Calculated properties

1. CdHgTe2 (P-6m2), at 2 GPa: revTPSS (remark: doubtful) density of states within about 0.2 eV of the Fermi level 0.211 states/eV per atom